| Formula | Space group | Case | measured | Functional | Remark | Formation energy [eV/atom] |
|---|---|---|---|---|---|---|
| SnGa3Mg4Sr4 | Pm | - | - | PET-OMat-S (machine-learned potential) | - | -0.37 |
| AlCu3 | P63/mmc | - | AlCu3 (phase not stated): formation enthalpy -16.8 kcal/mol (298 K) | DFT-PBEsol | - | -0.20 |
| Pb2VTi5O | Cm | - | - | DFT-PBEsol | - | -0.69 |
| CdPb2SSe2 | Imm2 | - | - | DFT-HSE06 | doubtful: it includes the strain energy of another functional's geometry | -0.58 |
| Ni7Ti5 | P-3m1 | - | - | DFT-r2SCAN | - | -0.34 |
| HfZnO3 | R3c | - | - | DFT-PBEsol | - | -2.73 |
| InAlY3N5 | Imm2 | - | - | LAK | doubtful: it includes the strain energy of another functional's geometry | -1.19 |
| InPdPtY | F-43m | - | - | DFT-r2SCAN | - | -0.97 |
| Ta8Rh2GaSn | P422 | - | - | PET-OMAD-S (machine-learned potential) | - | -0.15 |
| Sn2PtSe6 | P-31m | sheet, 1 layer | - | optB88-vdW | - | -0.26 |
| PtFeSc2 | P4/mmm | - | - | DFT-HSE06 | doubtful: it includes the strain energy of another functional's geometry | -0.59 |
| Ir9ZrHf2 | P4/mmm | - | - | PET-OMat-S (machine-learned potential) | - | -0.79 |